Simulation summary

Q: What does DFT-LDA give for the (110) chalcopyrite magnesium germanium arsenide surface (10.6 Å film)?
A: The ionization energy is 5.27 eV.

Q: What does DFT (PBE) give for the (11-20) surface of CdZnSSe in R3m (6.0 Å film)?
A: The ionization energy is 5.84 eV.

Q: What does WC give for the (11-20) rhombohedral aluminum carbide surface (8.3 Å film)?
A: The ionization energy is 4.72 eV.

Q: What does DFT-LDA give for the (100) GeSi5 surface in Imm2, #44 (3.9 Å film, hydrogen-capped)?
A: The ionization energy is 5.19 eV.

Task: estimate the r2SCAN meta-GGA result for the (001) face of InAs (indium arsenide) in Pa-3, #205 (3.8 Å film).
Answer: ionization energy 5.54 eV
When InAs (F-43m) is measured, the ionisation energy is 5.31 eV (photothreshold).

Q: What does optB88-vdW give for the (11-20) surface of Ge3Si in P3m1 (8.0 Å film, hydrogen-capped)?
A: The ionization energy is 4.97 eV.

Q: What does PBE0@PBE give for the (010) surface of monoclinic HfO2 in P21/c (10.4 Å film)?
A: The ionization energy is 5.28 eV.

Q: What does DFT (PBEsol) give for the (010) In2Al2BAs5 surface in Cm, #8 (4.0 Å film)?
A: The ionization energy is 5.42 eV.